formula & system & functional & remark & quadrupole coupling C_Q of ¹⁷O [MHz] & field-gradient asymmetry η \\
\hline
a-InGaZnO$_4$ (cooling rate 270 K/ps) & O atom (bonded to 1 In, 1 Ga and 2 Zn; 3.18 Å from the defect) at an O vacancy holding two H (charge +2; as one H on metal and a hydroxyl; the missing O was bonded to 2 In and 2 Zn; nearest metals Zn at 1.7 Å, Zn at 1.9 Å, In at 2.9 Å, In at 3.4 Å and Ga at 3.5 Å) & r2SCAN & such values missed their lab check; a learned potential made the glass; includes a lasting rearrangement of the glass & 2.19 & 0.32 \\